Calculated properties

crystal, functional, remark, result
Y2C on top of diamond(111), r2SCAN meta-GGA, -, specific interface energy γi 2.45 J m⁻²
crystalline Ti3HfC4 on amorphous HfO2 with 2 O/nm² between them, r2SCAN meta-GGA, a learned potential made the glass, work function of the separated electrode 4.833 eV; ideal work of separation with unrelaxed surfaces 4.045 J m⁻²
I4/mcm Ta2Si(101)/P2/c InTaO4(010) interface, r²SCAN+rVV10, -, shortest film–substrate distance 2.04 angstrom; interface dipole (ID) 0.31 eV
P42/mnm SnO2(100) on Pnma YScO3(001), r²SCAN+rVV10, -, W_sep 3.00 J m⁻²; shortest film–substrate distance 1.98 angstrom; interface dipole (ID) 2.56 eV
RuO2 on top of Ga2AsP(110), r²SCAN with HSE06 band edges, this method failed a lab check: a barrier's change between two contacts on one III–V crystal; this method failed a lab check: a barrier's change between two nitrides or other such compounds on Si or Ge, n-type Schottky barrier height 0.59 eV; p-type Schottky barrier height 1.22 eV
Fd-3m Gd2Sn2O7(110) on Fm-3m CaF2(110), r²SCAN+rVV10, -, W_sep 1.13 J m⁻²; shortest film–substrate distance 2.18 angstrom; interface dipole (ID) 0.68 eV
VRh3 on ZnO(0001), r2SCAN meta-GGA, -, specific interface energy γi 1.39 J m⁻²
AuIn2 on Ge(111), r2SCAN meta-GGA, -, specific interface energy γi 0.54 J m⁻²